DFT results

Q: What does r²SCAN give for Cu₂GaInTe₄ (space group No. 82)?
A: The magnetic moment is 0.00 μB per atom.

Task: estimate the r²SCAN result for CaBe2Ge2-type GdIr₂Si₂.
Answer: magnetic moment 0.00 μB per atom

Q: What does r²SCAN+rVV10 give for AlGaP₂ (space group No. 115)?
A: The magnetic moment is 0.00 μB per atom.

Q: What does r²SCAN give for Cu₃Li₂ (space group No. 2)?
A: The magnetic moment is 0.00 μB per atom.

Task: estimate the r²SCAN result for GeLa₈P₅ (space group No. 82).
Answer: magnetic moment 0.05 μB per atom

Q: What does r²SCAN give for Rh₂SiY (space group No. 194)?
A: The magnetic moment is 0.00 μB per atom.

Q: What does r²SCAN+D4 give for cubic GeTe (space group Fm-3m)?
A: The magnetic moment is 0.00 μB per atom.

Task: estimate the r²SCAN result for Ba8Zr3Sb4O24 (space group Pm-3m).
Answer: magnetic moment 0.00 μB per atom

Task: estimate the r²SCAN result for Zr4TiN5 (space group I4/m).
Answer: magnetic moment 0.00 μB per atom

Task: estimate the r²SCAN result for orthorhombic Fe3B (space group Pnma).
Answer: magnetic moment 1.79 μB per atom

Q: What does r²SCAN give for InAl2N3 (space group Cmc21)?
A: The magnetic moment is 0.00 μB per atom.

Q: What does r²SCAN+rVV10 give for chalcopyrite As₂CdSi?
A: The magnetic moment is 0.00 μB per atom.

Task: estimate the r²SCAN result for Cs₂MgSn (space group No. 63).
Answer: magnetic moment 0.00 μB per atom

Task: estimate the r²SCAN result for MgSe₅Zn₄ (space group No. 156).
Answer: magnetic moment 0.00 μB per atom

Q: What does r²SCAN+rVV10 give for F₂O₄Pb₂S (space group No. 15)?
A: The magnetic moment is 0.00 μB per atom.

Q: What does r²SCAN give for C₂V₃ (space group No. 63)?
A: The magnetic moment is 0.00 μB per atom.